Simulation summary

WCr<sub>3</sub>Al<sub>2</sub>C<sub>2</sub>(11-20) surface (P3m1), 7.2 Å film | GGA-PBEsol (remark: doubtful) | near-Fermi-level density of states (DOS, window half-width ≈ 0.2 eV) 0.760 states/eV per atom | spin polarisation of the electronic states near the Fermi level 9.40 % | largest local spin magnetic moment μ<sub>spin</sub> 1.869 μB